Computed values

YVO4 (space group I41/amd) | r²SCAN | area-averaged γ of the equilibrium crystal shape (ECS): 0.79 J/m^2 | Wulff area fraction of the main facet family: 65 % | Wulff shape flatness: 1 | elongation of the crystal's equilibrium form: 1.72 | sphericity Ψ of the equilibrium particle shape: 0.84 | energy of formation of a 5 nm nanocrystal: -3.201 eV per atom
cesium magnesium sulfide (Cs4MgS3) (space group P-1, No. 2) | r²SCAN | formation energy from the elements: -1.39 eV per atom
tin selenide (Sn3Se) (space group Pmm2, No. 25), (101) face | r²SCAN+rVV10 | surface energy σ: 0.46 J/m^2
lead bismuth telluride (Pb7BiTe8) (space group Fm-3m, No. 225) | r²SCAN | volume: 34.8 Å3/atom
lithium indium gallium oxide (Li4InGa3O8) (space group P4332, No. 212) | r²SCAN+rVV10 | volume: 9.2 Å3/atom
Ga4STe3 (space group R3m, No. 160) | optB86b-vdW | volume: 28.5 Å3/atom
Al2Cs3F6H3(0001) surface (space group P63/mmc, No. 194) | r²SCAN+rVV10 | electron affinity (semilocal DFT): 0.39 eV | ionization potential (semilocal DFT): 5.82 eV
ScPd5Ga2 (space group I4/mmm) | r²SCAN | shear modulus G: 65 GPa | E-modulus: 171 GPa
manganese oxide (MnO) (space group I-4m2, No. 119) | r²SCAN | shear modulus G: 25 GPa | E-modulus: 71 GPa; vs lab value: MnO (Fm-3m): shear modulus 68.3 GPa (300 K, isotropic average); MnO (cubic, Fm-3m): Young's modulus 173 GPa (polycrystal, 293 K)
In2SeTe (space group P-6m2, No. 187) | r²SCAN+rVV10 | shear modulus G: 14 GPa | E-modulus: 36 GPa
tantalum niobium telluride (Ta6Nb7Te26) (space group R-3c, No. 167) | r²SCAN+D4 | net magnetization: 0.00 Bohr magnetons per atom
F16HgO16P8TcTl6(111) surface (space group C2/m, No. 12) | r²SCAN+rVV10 (remark: perhaps lowered by a distortion) | surface energy σ: 0.24 J/m^2